First-principles data

Crystal	Symmetry	System	Method	Remark	Result
tetragonal Ta-W-Pt compound Ta5W4Pt	No. 123	-	PBEsol	-	density of states within about 0.2 eV of the Fermi level 0.699 states/eV per atom; shear modulus (Hill average) 81.15 GPa; Young's modulus (Hill average) 220.8 GPa; elastic constant C11 378.7 GPa; elastic constant C12 222.0 GPa; elastic constant C13 190.3 GPa
rhombohedral Pt-Ni compound PtNi6	No. 166	(11-20) surface plane, 3.8 Å film	r²SCAN	-	density of states within about 0.2 eV of the Fermi level 1.191 states/eV per atom; spin polarisation near the Fermi level -69.12 %; largest spin moment on one atom 0.969 μB
monoclinic Nb2Mo3S7Se3	No. 8	2D form, 2 layers	r²SCAN+rVV10	-	density of states within about 0.2 eV of the Fermi level 0.254 states/eV per atom
hexagonal Zr-Rh-Au-Al compound Zr3Rh2AuAl3	No. 189	-	PBEsol	-	density of states within about 0.2 eV of the Fermi level 0.379 states/eV per atom; shear modulus (Hill average) 61.07 GPa; Young's modulus (Hill average) 161.9 GPa; elastic constant C11 246.4 GPa; elastic constant C12 97.52 GPa; elastic constant C13 136.0 GPa
Y-Ni-Zn compound YNi2Zn4	-	(100) slab, about 10 Å thick (on the ordered crystal's own axes), with Hg for the outermost Zn	mBEEF	doubtful	density of states within about 0.2 eV of the Fermi level 0.609 states/eV per atom
tetragonal Co-Pt-Ni compound CoPtNi2	No. 99	-	HSEsol	-	density of states within about 0.2 eV of the Fermi level 0.451 states/eV per atom; spin polarisation near the Fermi level -50.22 %; largest spin moment on one atom 2.184 μB
rhombohedral Ru	No. 166	-	r²SCAN	-	density of states within about 0.2 eV of the Fermi level 0.837 states/eV per atom; mean Fermi velocity 5.610 10⁵ m/s
hexagonal TiNi6Ge6 (titanium nickel germanide)	No. 191	(10-11) surface plane, 3.8 Å film	LDA	-	density of states within about 0.2 eV of the Fermi level 0.961 states/eV per atom; largest spin moment on one atom 0.000 μB
tetragonal Mg-Zr compound Mg4Zr5	No. 139	(100) surface plane, 9.4 Å film	HSE12s	-	density of states within about 0.2 eV of the Fermi level 0.846 states/eV per atom
cubic Sr-Rh compound Sr2Rh	No. 225	-	HSE06	-	density of states within about 0.2 eV of the Fermi level 0.822 states/eV per atom; mean Fermi velocity 3.982 10⁵ m/s
cubic Pt-Pd-Cu compound PtPdCu2	No. 225	-	MGGAC	-	density of states within about 0.2 eV of the Fermi level 1.049 states/eV per atom; mean Fermi velocity 2.074 10⁵ m/s
rhombohedral Sr-Mg-Au-Ag compound SrMgAuAg	No. 160	(11-20) surface plane, 9.4 Å film	r²SCAN+SOC	-	density of states within about 0.2 eV of the Fermi level 0.455 states/eV per atom
rhombohedral Pd3S2 (palladium sulfide)	No. 155	(10-11) surface plane, 13.1 Å film	r²SCAN+SOC	-	density of states within about 0.2 eV of the Fermi level 0.416 states/eV per atom
L12 YbIn3	-	(111) surface plane, 10.5 Å film	HSE06	doubtful	density of states within about 0.2 eV of the Fermi level 0.572 states/eV per atom
orthorhombic Co-Ni compound CoNi2	No. 71	(001) surface plane, 7.3 Å film	PBEsol	-	density of states within about 0.2 eV of the Fermi level 1.087 states/eV per atom; spin polarisation near the Fermi level -74.61 %; largest spin moment on one atom 1.740 μB
IrPtGe4	I41/amd	(110) surface, 6.3 Å film	HSE06	-	density of states within about 0.2 eV of the Fermi level 0.451 states/eV per atom
tetragonal HfZrCSi	No. 123	(110) surface plane, 12.5 Å film	MS-B86bl	-	density of states within about 0.2 eV of the Fermi level 0.221 states/eV per atom
orthorhombic V-Mo-Ru compound V3Mo2Ru	No. 65	(010) surface plane, 6.4 Å film	r²SCAN+D3(BJ)-ATM	-	density of states within about 0.2 eV of the Fermi level 0.983 states/eV per atom
Ca-La-Pd-Au compound CaLaPdAu	-	(110) slab, about 10 Å thick, with Ag for the outermost Au	HSE06	-	density of states within about 0.2 eV of the Fermi level 0.656 states/eV per atom
WC-type TaN	-	(11-20) surface plane, 8.8 Å film	PBEsol	-	density of states within about 0.2 eV of the Fermi level 0.503 states/eV per atom
PuOsB4	Cmmm	(010) surface, 4.7 Å film	LDA	not the ground state	density of states within about 0.2 eV of the Fermi level 1.449 states/eV per atom; spin polarisation near the Fermi level 74.21 %; largest spin moment on one atom 4.213 μB
MgIr2Sn2	-	(10-10) film, about 12 Å thick (on the ordered crystal's own axes), with Pt for the outermost Ir	optB86b-vdW	-	density of states within about 0.2 eV of the Fermi level 0.417 states/eV per atom
monoclinic Ti-Ta-Al compound Ti4TaAl5	No. 10	(110) surface plane, 10.3 Å film	HSE06	-	density of states within about 0.2 eV of the Fermi level 0.587 states/eV per atom
TbIr2Ge2	P4/nmm	(100) surface, 6.3 Å film	PBEsol	-	density of states within about 0.2 eV of the Fermi level 1.783 states/eV per atom; spin polarisation near the Fermi level -72.93 %; largest spin moment on one atom 5.843 μB